DFT results

Formula	Case	Functional	Remark	Result
reaction Ru(Me-amd)(CO)* → Ru(CO)* + Me-amd* on Ru(10-11)	Me-amd: N,N'-dimethylacetamidinate	harmonic transition-state theory on RPBE//rev-vdW-DF2	close to its periodic image, so may depend on the cell's size	log10 kf(200 °C) in s⁻¹ 13.0; log10 kf(300 °C) in s⁻¹ 13.1; log10 kf(400 °C) in s⁻¹ 13.1
(CH₃)₃CNH* + O* → (CH₃)₃CN* + OH* step on the (110) surface of Mo	-	harmonic transition-state theory on r²SCAN+rVV10//rev-vdW-DF2	the same calculation in rev-vdW-DF2 missed its lab check on barriers	log10 of the forward reaction rate per site in s⁻¹ at unit coverages and 200 °C 4.3; log10 of the forward reaction rate per site in s⁻¹ at unit coverages and 300 °C 5.9; log10 of the forward reaction rate per site in s⁻¹ at unit coverages and 400 °C 7.0; log10 of the reverse rate coefficient in s⁻¹ per surface site at 300 °C, for unit coverages of the reacting species 4.9